We ran r2SCAN on CaLaSn intermetallic in P4/nmm and found that its states at the Fermi level is 0.40 per eV per atom.
We ran r2SCAN+rVV10 shifted to the HSE06 gap on Rb2AgNbSe4 in Fddd and found that its refractive index at 589 nm (along a) is 2.59, its refractive index at 589 nm (along b) is 2.50 and its refractive index at 589 nm (along c) is 2.44.
We ran HSE06 on LaAg(SeO4)2 in P-3m1 and found that its calculated band gap is 4.6 eV.
When BiCoSnO5 in C2/c is calculated with r2SCAN+U, the mean Bader charge (Bi) is 2.02 e, the mean Bader charge (Co) is 1.64 e, the mean Bader charge (Sn) is 2.59 e and the mean Bader charge (O) is -1.25 e.
When the cesium potassium thallium hydride Cs3KTl2H6 in P-3m1 is calculated with r2SCAN+rVV10, the mean electron mass is 0.40 electron masses.
We ran r2SCAN+rVV10 on TiBi4 in Ibam and found that its mean Bader basin volume (Ti) is 12.4 Å³ and its mean Bader basin volume (Bi) is 32.5 Å³.
We ran r2SCAN+rVV10 on C6H4AgN3O3 in P2_1/c and found that its electron mass (along b) is 6.8 m_e and its electron mass (along a) is 9.1 m_e.
We ran r2SCAN on the ytterbium magnesium hydride YbMgH4 in Cmc2_1 and found that its mean Bader charge (Yb) is 1.52 e, its mean Bader charge (Mg) is 1.65 e and its mean Bader charge (H) is -0.79 e.
When the barium gold phosphide Ba3AuP in P2_1/m is calculated with r2SCAN+rVV10, the electrons per atom (filled shells, Ba 5p) is 6.0, the band centre from the Fermi level (filled shells, Ba 5p) is -14.20 eV, the electrons per atom (filled shells, Au 5d) is 9.9, the band centre from the Fermi level (filled shells, Au 5d) is -4.81 eV, the electrons per atom (filled shells, P 3p) is 5.0 and the band centre from the Fermi level (filled shells, P 3p) is -1.76 eV.
We ran r2SCAN on the calcium beryllium osmium oxide CaBeOsO5 in C2/c and found that its mean Bader charge (Ca) is 1.63 e, its mean Bader charge (Be) is 1.76 e, its mean Bader charge (Os) is 2.61 e and its mean Bader charge (O) is -1.20 e.
When V2CuZn intermetallic in Pmma is calculated with r2SCAN, the states at the Fermi level is 0.55 per eV per atom.
We ran r2SCAN on SrPdAuAl2 intermetallic in P4/nmm and found that its width of hyperbolic range is 0.00 eV and its mean interband ε2 from 800 to 2500 nm is 44.
We ran r2SCAN shifted to the HSE06 gap on lithium hexafluorostannate (Li2SnF6) in P4_2/mnm and found that its onset of direct absorption at 1 per μm is 8.08 eV, its calculated onset above band gap is 0.36 eV, its onset of direct absorption at 10 per μm is 8.43 eV, its direct absorption at 589 nm is 0.00 per μm and its efficiency of an ideal solar cell 0.5 μm thick by direct absorption is 0.0 %.
We ran r2SCAN on IrGe13Si17P in Pm and found that its mean Bader basin volume (Ir) is 29.1 Å³, its mean Bader basin volume (Ge) is 22.5 Å³, its mean Bader basin volume (Si) is 19.1 Å³ and its mean Bader basin volume (P) is 23.0 Å³.
We ran r2SCAN on Ag4SF2 in P2/m and found that its states at the Fermi level per eV per atom of its element (Ag 4d) is 0.083, its states at the Fermi level per eV per atom of its element (S 3p) is 0.69 and its states at the Fermi level per eV per atom of its element (F 2p) is 0.041.
When RuPt6Zn intermetallic in P4/mmm is calculated with r2SCAN, the energy of formation is -0.2 eV per atom.
When Sr2La2MgTi3O12 in P1 is calculated with r2SCAN, the mean Bader basin volume (Sr) is 15.3 Å³, the mean Bader basin volume (La) is 17.6 Å³, the mean Bader basin volume (Mg) is 4.3 Å³, the mean Bader basin volume (Ti) is 6.7 Å³ and the mean Bader basin volume (O) is 12.6 Å³.
When Ba3Ag9In2 in Immm is calculated with r2SCAN, the electrons per atom (filled shells, In 5p) is 2.6 and the band centre from the Fermi level (filled shells, In 5p) is -2.49 eV.
When Sr7CaPd2O12 in R32 is calculated with r2SCAN shifted to the HSE06 gap, the onset of direct absorption at 1 per μm is 3.72 eV, the calculated onset above band gap is 0.28 eV, the onset of direct absorption at 10 per μm is 3.99 eV, the direct absorption at 589 nm is 0.00 per μm and the efficiency of an ideal solar cell 0.5 μm thick by direct absorption is 0.6 %.
We ran r2SCAN on Na2PdTeO6 in P-31c and found that its nearest neighbours (Te–O) is 1.95 Å, its nearest neighbours (Pd–O) is 2.00 Å and its nearest neighbours (Na–O) is 2.27 Å.
We ran r2SCAN on the calcium scandium tin oxide Ca2Sc2Sn2O in I4/mmm and found that its states at the Fermi level per eV per atom of its element (Ca 3d) is 0.023, its states at the Fermi level per eV per atom of its element (Sc 3d) is 0.18, its states at the Fermi level per eV per atom of its element (Sn 5s) is 0.005, its states at the Fermi level per eV per atom of its element (Sn 5p) is 0.11 and its states at the Fermi level per eV per atom of its element (O 2p) is 0.016.
When the rubidium barium uranium sulfide Rb3Ba2US6 in C2/m is calculated with r2SCAN+rVV10, the distance to the next valence band of its spin is 0.50 eV and the distance to the valence top of the other spin is 0.56 eV.
We ran HSE06 on Pm2MnCl8 in C2/m (remark: 4f levels left out) and found that its calculated least direct gap is 4.34 eV.
When the lithium strontium plutonium selenide LiSrPuSe3 in P2_1/m is calculated with r2SCAN+rVV10, the mean electron mass is 13.00 electron masses.
When Eu2TeF2 in I4/mmm is calculated with r2SCAN, the nearest neighbours (Eu–F) is 2.49 Å and the nearest neighbours (Eu–Te) is 3.46 Å.
When CsKTlBi intermetallic in F-43m is calculated with r2SCAN+rVV10, the nearest neighbours (Cs–K) is 3.67 Å, the nearest neighbours (K–Bi) is 3.67 Å and the nearest neighbours (Tl–Bi) is 3.67 Å.
We ran HSE06 on CuN2F2 in C2/m and found that its sizes of the largest moments within atomic spheres (Cu) is 0.82 μB.
We ran r2SCAN+U on Ca2BiCrO6 in Cmc21 and found that its electrons per atom (filled shells, Bi 6s) is 1.7, its band centre from the valence band top (filled shells, Bi 6s) is -8.98 eV, its electrons per atom (filled shells, Bi 6p) is 1.4, its band centre from the valence band top (filled shells, Bi 6p) is -4.32 eV, its electrons per atom (filled shells, Cr 3d) is 4.0 and its band centre from the valence band top (filled shells, Cr 3d) is -4.83 eV.
When TiAgAl2 intermetallic in P4/mmm is calculated with r2SCAN, the resistivity times mean free path along worst axis is 13.4 ×10⁻¹⁶ Ω m².
When the lithium protactinium selenide Li4PaSe4 in C2/m is calculated with r2SCAN, the net moment is 0.0 μB per atom.
We ran r2SCAN on the scandium sulfide Sc4S in R-3m and found that its bulk modulus is 65 GPa.
When BaCo2(PO4)2 in R-3 is calculated with r2SCAN+U, the calculated least direct gap is 3.15 eV.